## a free-standing (0001) film of 6 cation layers cut from wurtzite (P63mc) ZnO, 2×2 cell, with 4 × (OH⁻ added on the positive face and H⁺ added on the negative face) per 36 Å² cell
r2SCAN+rVV10 results
remark: not checked against measurements; unsure, as the film's gap is nearly or fully closed in r2SCAN+rVV10; without spin, though a triplet is lower in r2SCAN+rVV10; some molecules are loosely bound and turn easily; sensitive to the arrangement of H
E_vac at the face with positive polarisation charge referenced to E_vac at the face with negative polarisation charge: -0.05 eV

## the sublimation La2(C5H4Me)4(OiPr)2(s) → La2(C5H4Me)4(OiPr)2(g), molecular crystal, space group P21/c, 2 formula units per primitive cell, hypothetical packing copied from the Y analogue
PBE0-D4//rev-vdW-DF2 results
remark: the same calculation in rev-vdW-DF2 missed its lab check on differences between like compounds
static energy of sublimation ΔE_sub, phonons and molecular vibrations excluded: 151.9 kJ/mol
enthalpy of sublimation at 298 K, estimated as the static sublimation energy minus 2RT: 146.9 kJ/mol
change in D4 dispersion energy on sublimation (static, gas minus crystal): 151.5 kJ/mol

## gas-phase electron-impact dissociative ionization GeF₄(OH₂) + e⁻ → H₂O⁺ + GeF₄ + 2e⁻
CCSD(T)//ωB97X-D3(BJ) results
remark: not checked against measurements
thermochemical threshold at 0 K: 12.79 eV

## monoclinic zirconium oxide in P2₁/c, (Si_Zr + Sc_Zr) complex, charge -1, atom: Sc with 7 O at 2.06 to 2.33 Å, part of the defect
r2SCAN meta-GGA results
ground-state q_Bader(Sc): 2.09 e

## tungsten disilicide (WSi₂) in I4/mmm, Nb in solid solution, rich limits set by the pure elements or spontaneous vacancies, ignoring other compounds
RPBE on r2SCAN geometries results
remark: the same calculation in r2SCAN missed its lab check; may not be converged with the cell's size; this route is in doubt
activation energy for W-vacancy-mediated diffusion at equilibrium under W-rich conditions, referenced to the most stable site: 9.33 eV
activation energy for W-vacancy-mediated diffusion at equilibrium under Si-rich conditions, referenced to the most stable site: 8.42 eV

## a-In-Zn-O (cation ratio In:Zn = 1:1), In atom (bonded to 5 O; 3.95 Å from the defect) at interstitial H (charge -1; as a hydroxyl; nearest metals Zn at 2.5 Å, In at 2.6 Å, In at 2.8 Å, Zn at 2.8 Å and In at 3.5 Å)
LAK on r2SCAN geometries results
remark: such values missed their lab check, which had only other elements; a learned potential made the glass; it may ionize in a larger cell; metals trap two of the electrons, and in HSE06 such forms are almost never as stable as charge +1; includes a lasting rearrangement of the glass
¹¹⁵In quadrupolar coupling constant C_Q: 169 MHz

## the reaction SiH2I2* → SiHI2* + H* on Si-terminated CoSi2(111) precovered with 6.3 I per nm², 1.12 nm² cell
RPBE//rev-vdW-DF2 results
remark: the layer has a lower arrangement that the search missed
apparent activation energy relative to the gas-phase reactant: 1.82 eV

## the reaction HCOOH* → HCO* + OH* on Ir(111) precovered with 1.2 (EtCp) per nm², 1.61 nm² cell
rev-vdW-DF2 results
carbon-oxygen distance in the activated complex (bond being broken): 1.91 Å
magnitude of the TS imaginary frequency with the slab atoms held fixed: 252 cm^-1
net Bader charge of the adsorbate at the transition state: -0.62 e
ΔZPE‡ (forward): -0.02 eV

## interstitial O at the C54-TiSi₂(001)/N-terminated TiN(111) coincidence interface, one solute atom per 1.38 nm², matched at 7:19 surface cells, rotated by 4.2°, TiN strained by -3.1% and -3.6%, with a the shortest axis and c the longest
RPBE results
remark: the same calculation in r2SCAN missed its lab check; an idealized interface, with no sites tried inside the TiN; may depend strongly on the coverage; the fracture surfaces are metastable; the host has moments that may be an artifact; the conductor would break within itself first
change in ideal work of separation per segregant atom, Rice-Wang thermodynamic model, segregant on the TiN fracture surface (negative if embrittling): 2.46 eV

## rutile-type GeO₂(110) slab with 0.9 HBr per nm² adsorbed on its originally bare surface, reaction HBr(g) → HBr(surface, split or whole), 1.07 nm² cell
r2SCAN+rVV10 results
remark: not checked against measurements; sensitive to the slab's thickness
mean reaction energy between zero coverage and this coverage: -1.91 eV

## thermal ALD of CuAl on Al/Cu-terminated η2-CuAl(001) (axes b < c < a) from Cu(P(CH3)3)Cp, then Al(CH3CH(CH2)CH3)3, doses: 10 Pa for 2 s then 100 Pa for 10 s, with 5 s purges
a mean-field microkinetic model on r2SCAN+rVV10//rev-vdW-DF2 (worse than guessing on published processes) results
remark: this model missed its lab check; the precursor already loosens a ligand as it lands; the model has no sink for the precursor's carbon, so any that stays limits growth; the cycles deposit an excess of the co-reactant's metal, off the film's composition; the amount may depend on the film's assumed reach; the co-reactant alone keeps depositing its own metal
net number of Al atoms deposited per unit area per cycle at 200 °C: 5800 atoms/nm²
net number of Cu atoms deposited per unit area per cycle at 200 °C: 21 atoms/nm²
net number of Al atoms deposited per unit area per cycle at 300 °C: 340000 atoms/nm²
net number of Cu atoms deposited per unit area per cycle at 300 °C: 26 atoms/nm²
net number of Al atoms deposited per unit area per cycle at 400 °C: 5.8e+06 atoms/nm²
net number of Cu atoms deposited per unit area per cycle at 400 °C: 25 atoms/nm²

## thermal atomic layer deposition of TiSi₂ on the Si-terminated (021) surface of C49-phase TiSi₂ (lattice parameters a < c < b) using TiF₄ followed by SiH₃Cl, doses: 10 Pa for 2 s then 100 Pa for 10 s, with 5 s purges
a mean-field microkinetic model on r2SCAN+rVV10//rev-vdW-DF2 (worse than guessing on published processes) results
remark: this model missed its lab check; some by-products' volatility is assumed; saturation is unsure, as dense layers rebuild the surface; no growth of TiSi2, with solid TiCl3 favoured; that may be false, as this functional puts deposition too far uphill
net number of Si atoms deposited per unit area per cycle at 100 °C: 0.014 atoms/nm²
net number of Ti atoms deposited per unit area per cycle at 100 °C: 0.0071 atoms/nm²